{"compound": "gas-phase dissociative electron attachment e⁻ + SiH(OMe) → Si(OMe) + H⁻", "method": "B2GP-PLYP-D3(BJ)//ωB97X-D3(BJ)", "remark": "not checked against measurements", "thermochemical threshold E_th(0 K) [eV]": 2.57}
{"compound": "reaction Ir(EtCp)(chd)(g) + 9/4 (CH3)3CNH2(g) → Ir(s) + 79/8 C2H4(g) + 9/4 HCN(g)", "system": "chd: 1,3-cyclohexadiene", "method": "RPBE//rev-vdW-DF2", "remark": "this method missed its lab check, putting depositions too far uphill", "electronic reaction energy ΔE_r [eV]": 7.80, "free energy change of the reaction at 200 °C, 1 bar of each gas [eV]": -0.28, "free energy change of the reaction at 300 °C, 1 bar of each gas [eV]": -1.77, "free energy change of the reaction at 400 °C, 1 bar of each gas [eV]": -3.24}
{"compound": "Fe(acac)3 adsorbed on α-cristobalite SiO2(101) with 4.9 single silanols per nm²", "system": "coverage 0.61 per nm², intact", "method": "r2SCAN+rVV10", "slab deformation energy [eV]": 0.26, "molecular deformation energy on adsorption [eV]": 0.09, "interaction energy between the distorted adsorbate and distorted surface [eV]": -1.85, "dispersion component of the adsorption energy from the nonlocal correlation functional [eV]": -0.60}
{"compound": "Al1 Ir1", "space_group": "Pm-3m, cubic", "system": "substitutional Hf on the Ir sublattice at an anti-phase boundary on (110), with a shift of 1/2[1-11], after sliding sideways from the ideal structure", "method": "RPBE on r2SCAN geometries", "remark": "not checked against measurements", "E_seg at the site nearest the fault plane, negative for binding [eV]": -1.555}
{"compound": "Ga and Y co-doped wurtzite AlN (16.7% and 16.7% of cation sites, respectively)", "system": "stress-free, one quasi-random Al32Ga8Y8N48 cell, single domain", "method": "hybrid DFT (HSE06)", "remark": "the same calculation in r2SCAN+rVV10 missed its lab check", "d33 [pm/V]": 8.8, "d31 [pm/V]": -3.7, "d15 [pm/V]": -4.1, "effective piezoelectric coefficient d33,f of a clamped film along c [pm/V]": 5.83}
{"compound": "the reaction MoF6* + Zn* → MoF5* + ZnF* on Mo(110)", "method": "harmonic transition-state theory on rev-vdW-DF2", "remark": "this method missed its lab check on barriers; an adsorbed state has a lower form, perhaps behind a barrier; only an estimate, as no saddle converged; further bonds break past the saddle", "log10(k_f/s⁻¹) at 200 °C, per site at unit coverages": 7.4, "log10(k_f/s⁻¹) at 300 °C, per site at unit coverages": 8.6, "log10(k_f/s⁻¹) at 400 °C, per site at unit coverages": 9.4}
{"compound": "CH3O overlayer on HfN(100) with both Hf and N exposed", "system": "1.03 nm² cell", "method": "optB88-vdW//rev-vdW-DF2", "remark": "not checked against measurements; the program warned about an electronic state", "mean energy of formation per adspecies at a surface density of 1.0 nm⁻², relative to CH4(g), H2O(g) and H2(g) [eV]": -0.93, "mean energy of formation per adspecies at a surface density of 7.8 nm⁻², relative to CH4(g), H2O(g) and H2(g) [eV]": -1.08, "mean energy of formation per adspecies at a surface density of 8.8 nm⁻², relative to CH4(g), H2O(g) and H2(g) [eV]": -1.04, "mean energy of formation per adspecies at a surface density of 9.7 nm⁻², relative to CH4(g), H2O(g) and H2(g) [eV]": -0.92}
{"compound": "ZnTe", "space_group": "F-43m", "system": "N on Te's site at the coherent twin boundary on (111), a rotation twin, charge -1", "method": "PBEsol on r2SCAN geometries", "remark": "not checked against measurements", "dopant segregation energy at the site closest to the fault plane, taken from the side of the polar fault with the lower dopant energy, negative values meaning segregation is favored [eV]": 0.033, "minimum segregation energy over sites near the planar fault, for the side of the polar fault on which the defect has the lower energy, negative if bound to the fault [eV]": 0.005}
{"compound": "InGaZnO4 quenched into the amorphous state at 270 K ps⁻¹", "system": "In atom (bonded to 5 O at 2.07 to 2.38 Å), defect-free, quenched sample 1", "method": "DFT (r2SCAN)", "remark": "such values missed their lab check, which had only other elements; a learned potential made the glass", "¹¹⁵In NQCC (C_Q) [MHz]": 205, "asymmetry parameter of the nuclear quadrupole interaction": 0.16}
{"compound": "uncovered TiN(100) compared with amorphous SiO2 having an OH density of 4.1 nm⁻²", "system": "initial uptake of (2,4-dimethylpentadienyl)(ethylcyclopentadienyl)ruthenium after the inhibitor aniline (100 Pa; a layer with a one-molecule gap in each cell wherever it stays), precursor at 10 Pa", "method": "transition-state theory on rev-vdW-DF2//r2SCAN+rVV10 (no better than guessing on published processes)", "remark": "this method missed its lab check on sticking probabilities; first steps on ideal surfaces, not a film's selectivity; one patch of a glass that a learned potential made; the limits are for a further step that takes 1 s or no time; the slab has a lower form; this approach missed its lab check on selectivity; uptake on SiO2 is rough; uptake on TiN(100) is rough", "lower limit of log10 of the uptake rate on TiN(100) over that on SiO2 at 150 °C": -50.5, "upper-bound log10 uptake-rate ratio TiN(100)/SiO2 at 150 °C": -41.1}
{"compound": "CuAu-type NbIr", "system": "r2SCAN structure", "method": "r2SCAN + Boltzmann transport with a constant mean free path", "remark": "not checked against measurements; the lattice has imaginary phonons at 295 K in one or more functionals", "transverse orbital magnetoresistance Δρ/ρ at Bλ = 100 T nm (averaged over three axes) [%]": 0.41, "transverse orbital magnetoresistance Δρ/ρ at Bλ = 1000 T nm (averaged over three axes) [%]": 13, "three-axis-averaged longitudinal orbital magnetoresistance at Bλ = 100 T·nm [%]": 0.16, "three-axis-averaged longitudinal orbital magnetoresistance at Bλ = 1000 T·nm [%]": 6.0}
{"compound": "hydrogenated a-Si containing 10 atomic percent hydrogen (represented by H12Si108)", "system": "one NH3 molecule, at one cell's bottleneck, in a ring of 10 Si atoms, centred 1.32 Å from the nearest atom of the undisturbed glass, closest contact H to H 1.62 Å", "method": "transition-state theory on r2SCAN+rVV10", "remark": "not checked against measurements; a learned potential made the glass; may hold only below about 10^-5 Pa; for the intact gas, which may also react with the glass; a lower path may be missing; uncertain by an order of magnitude or more; a real film may be far more permeable", "log10 of that cell's dilute-gas permeability in mol/(m s Pa) at 25 °C": -73.5}